Calculated properties

## gaseous InF2(C2H5)
ωB97M-V//r2SCAN+rVV10 results
remark: only r2SCAN+rVV10 has a lab check's verdict
ΔE$_{dimerization}$ per dimer (negative if bound): -2.18 eV

## gaseous AlF2(NMe2)
r2SCAN+rVV10 results
ΔE$_{dimerization}$ per dimer (negative if bound): -3.12 eV

## gaseous GaFCl2
r2SCAN+rVV10 results
ΔE$_{dimerization}$ per dimer (negative if bound): -1.77 eV